DFT results

At the r2SCAN+rVV10 level, Fr2VS2 [Ibam] shows a first-neighbor distance r(V–S) of 2.40 Å and a first-neighbor distance r(Fr–S) of 3.57 Å.
At the DFT (r2SCAN) level, Ga2AuCa3 [#65] shows a bare plasma frequency ω_pl of 5.62 eV, a Fermi velocity v_F (rms) of 7.71 ×10⁵ m/s, an electrical resistivity times electron MFP of 12.7 ×10⁻¹⁶ Ω m², a ħω_p,min of 5.31 eV, a ħω_p (max) of 6.12 eV and a ρ_0λ along the best axis of 10.4 ×10⁻¹⁶ Ω m².
At the r2SCAN+rVV10 level, KAgPuCl5 [C2/c] shows an average electron effective mass of 17.00 mₑ.
At the r2SCAN+rVV10 level, GaS [#160] shows a bulk modulus K of 36 GPa. In the lab, GaS (P63/mmc) shows a bulk modulus of 37 GPa.